{"compound": "Ca₃Cu₄In₂", "space_group": "C2/m, No. 12", "method": "r²SCAN", "near-Fermi-level density of states (DOS, window half-width ≈ 0.2 eV) [states/eV per atom]": 0.554}
{"compound": "NbSn", "space_group": "R-3m, No. 166", "method": "RPA@r2SCAN", "energy difference ΔE with respect to the I4/mmm phase [meV per atom]": 91.69}
{"compound": "rock-salt SrO", "space_group": "Fm-3m, No. 225", "system": "+3% biaxial strain in the (110) plane, other dimensions held", "method": "HSE", "computed electronic band gap [eV]": 4.70, "measured": "unstrained SrO (Fm-3m): band gap = 5.8 eV"}
{"compound": "Rh₄Co₂In₂BC", "space_group": "I4/mmm, No. 139", "method": "GGA-PBEsol", "volume per atom [A^3/atom]": 12.7}
{"compound": "NiTa₂Se₆", "space_group": "C2/m, No. 12", "system": "at 1.5 GPa", "method": "HSE", "near-Fermi-level density of states (DOS, window half-width ≈ 0.2 eV) [states/eV per atom]": 0.139}
{"compound": "MnPt2Al", "space_group": "Cmmm", "system": "+3% biaxial strain in the (010) plane", "method": "GGA-PBEsol", "remark": "not the ground state", "average in-plane stress (σ_xx + σ_yy)/2 (tensile > 0) [GPa]": 4.881}
{"compound": "Mg₃Zn₃Se₅Te", "space_group": "P3m1, No. 156", "method": "r²SCAN", "strong optical absorption onset E_onset at 10 μm⁻¹ [eV]": 3.469, "reflectivity R(λ = 589 nm) [%]": 19.32, "n at 589 nm": 2.569, "optical constant k at λ = 589 nm": 0.013, "n at 193 nm": 2.213, "optical constant k at λ = 193 nm": 1.798}
{"compound": "C₁₀H₈BrN₃O₂", "space_group": "P2₁/m, No. 11", "method": "r2SCAN+D3(BJ)", "a [Å]": 6.921, "c [Å]": 11.37, "D_calc [g/cm³]": 1.842, "mean nearest-neighbor separation [Å]": 1.202, "conventional unit cell angle β [degrees]": 106.1}
{"compound": "YCoC", "space_group": "P42/mmc", "method": "PET-OMat-S (machine-learned potential)", "elastic stiffness constant C44 [GPa]": 29.88, "ν_VRH": 0.347, "polycrystalline P-wave velocity [km/s]": 5.975, "transverse elastic wave velocity in the polycrystal [km/s]": 2.892, "Debye temperature derived from elastic moduli [K]": 391.3}
{"compound": "FePt5", "space_group": "P4/mmm", "system": "spins up-up-down", "method": "r²SCAN", "near-Fermi-level density of states (DOS, window half-width ≈ 0.4 eV) [states/eV per atom]": 1.098, "near-E_F spin polarization [%]": -3.24, "max. atomic spin moment m_s [μ_B]": 3.345, "ΔE vs. the FM-start solution [meV per Fe atom]": 98.51}
{"compound": "LuF₃", "space_group": "P6₃/mmc, No. 194", "method": "HSE", "D_calc [g/cm³]": 8.599, "mean nearest-neighbor separation [Å]": 2.233, "a [Å]": 3.886, "c [Å]": 6.851, "average distance from the Lu site to its 11 nearest neighbors [Å]": 2.404, "measured": "LuF3 (orthorhombic, Pnma): density = 8.29 g/cm³"}
{"compound": "Ta₃Ru₄Ti", "space_group": "I4/mmm, No. 139", "method": "GGA-PBEsol", "bulk modulus K [GPa]": 265}